Computed values

The N–vacancy complex (N_O–V_O) in IGZO (P2/m) (Ga and Zn ordered in rows, charge -1, on the O site with 2 Ga at 1.88 to 2.15 Å and 2 Zn at 1.97 Å and the O site with 2 Ga at 1.90 Å and 2 Zn at 1.99 to 2.34 Å, atom: Ga with 1 N at 1.86 Å and 3 O at 1.86 to 1.89 Å, 1.9 Å from the defect) was studied in DFT-r2SCAN, where its Ga Bader charge q (ground state) equals 1.79 e and its Bader charge difference Δq of Ga (defective minus pristine crystal) equals -0.14 e. The F–O complex (F_N–O_N) in wurtzite gallium nitride (charge +1, atom: Ga with 2 N at 2.00 Å, 1 O at 2.11 Å, 1 F at 2.43 Å and 1 Ga at 2.70 Å, 2.1 Å from the defect) was studied in DFT-r2SCAN, where its Ga Bader charge q (ground state) equals 1.08 e and its Bader charge difference Δq of Ga (defective minus pristine crystal) equals -0.53 e. Within DFT-r2SCAN, a native Ga interstitial (Ga_i) in beta-gallium(III) oxide (charge +1, atom: Ga with 4 O at 1.95 to 2.04 Å and 1 Ga at 2.26 Å, part of the defect) is found to have a Ga Bader charge q (ground state) of 1.41 e.